Computed values

- HfO2 [Pca2_1, No. 29], polar orthorhombic cell, lattice parameters b < c < a, shear along [001] on (110), other stresses fully relaxed: DFT (r2SCAN) Hf-O bond length (most elongated bond of this type) under a shear strain of 8.8% 2.454 Å, Hf-O bond length (most elongated bond of this type) under a shear strain of 9.2% 2.515 Å